We ran r²SCAN+rVV10 on Al(OH)3 [P212121] and found that its bulk modulus B is 105 GPa. Measurements on Al(OH)3 (phase not stated) find a bulk modulus of 49 GPa.